DFT results

B-type lutetium sesquioxide, at 300 K by r²SCAN → frequency below which heat is carried (50%) 52 cm-1, frequency below which heat is carried (90%) 166 cm-1
stronadelphite (strontium fluoroapatite), at 300 K by r²SCAN → frequency below which heat is carried (50%) 44 cm-1, frequency below which heat is carried (90%) 143 cm-1
Al2Ba3P4 (C2/c), at 300 K by r2SCAN+rVV10 → frequency below which heat is carried (50%) 32 cm-1, frequency below which heat is carried (90%) 106 cm-1
dititanium carbide (Fd-3m), at 300 K by r²SCAN → frequency below which heat is carried (50%) 118 cm-1, frequency below which heat is carried (90%) 201 cm-1
In2Ca5P6 (Pbam), at 300 K by r²SCAN → frequency below which heat is carried (50%) 48 cm-1, frequency below which heat is carried (90%) 148 cm-1
CuFeAsO6 (C2/c), at 300 K by r2SCAN+U → frequency below which heat is carried (50%) 86 cm-1, frequency below which heat is carried (90%) 237 cm-1
GaBa2AsO (P2_1/m), at 300 K by r2SCAN+rVV10 → frequency below which heat is carried (50%) 39 cm-1, frequency below which heat is carried (90%) 109 cm-1
MgMoO4 (Cmcm), at 600 K by r²SCAN → frequency below which heat is carried (50%) 86 cm-1, frequency below which heat is carried (90%) 301 cm-1
In2BaO4 (P2_1/m), at 600 K by r²SCAN → frequency below which heat is carried (50%) 56 cm-1, frequency below which heat is carried (90%) 197 cm-1
O3-potassium chromium disulfide, at 300 K by r²SCAN → frequency below which heat is carried (50%) 95 cm-1, frequency below which heat is carried (90%) 212 cm-1
V3Zn2O8 (P1), at 600 K by r2SCAN+U → frequency below which heat is carried (50%) 54 cm-1, frequency below which heat is carried (90%) 126 cm-1
nickel(II) chromate (Cmcm), at 300 K by r2SCAN+U → frequency below which heat is carried (50%) 81 cm-1, frequency below which heat is carried (90%) 180 cm-1
Al9Mn3Si (P6_3/mmc), at 600 K by r²SCAN → frequency below which heat is carried (50%) 96 cm-1, frequency below which heat is carried (90%) 225 cm-1
AuMnO3 (P2_1/m), at 600 K by r2SCAN+U → frequency below which heat is carried (50%) 64 cm-1, frequency below which heat is carried (90%) 227 cm-1
HfCa6O8 (Fm-3m), at 300 K by r²SCAN → frequency below which heat is carried (50%) 69 cm-1, frequency below which heat is carried (90%) 204 cm-1
manganese selenophosphate (R-3), at 300 K by r2SCAN+rVV10 → frequency below which heat is carried (50%) 42 cm-1, frequency below which heat is carried (90%) 81 cm-1
bcc elemental iron (Im-3m), at 600 K by r²SCAN → frequency below which heat is carried (50%) 179 cm-1, frequency below which heat is carried (90%) 247 cm-1
CaCrTiP3O12 (R3c), at 300 K by r2SCAN+U → frequency below which heat is carried (50%) 86 cm-1, frequency below which heat is carried (90%) 287 cm-1
CaAlB3O7 (Cmme), at 300 K by r²SCAN → frequency below which heat is carried (50%) 127 cm-1, frequency below which heat is carried (90%) 491 cm-1
barium hexagallate (P6_3mc), at 600 K by r²SCAN → frequency below which heat is carried (50%) 83 cm-1, frequency below which heat is carried (90%) 238 cm-1
CaRuO4 (P-1), at 600 K by r²SCAN → frequency below which heat is carried (50%) 70 cm-1, frequency below which heat is carried (90%) 273 cm-1
Ag3GeP7 (P2_1/m), at 600 K by r²SCAN → frequency below which heat is carried (50%) 35 cm-1, frequency below which heat is carried (90%) 104 cm-1
SrPdSe2O6 (C2/c), at 300 K by r²SCAN → frequency below which heat is carried (50%) 46 cm-1, frequency below which heat is carried (90%) 174 cm-1
Hf(CN2)2 (Pbcn), at 300 K by r²SCAN → frequency below which heat is carried (50%) 43 cm-1, frequency below which heat is carried (90%) 179 cm-1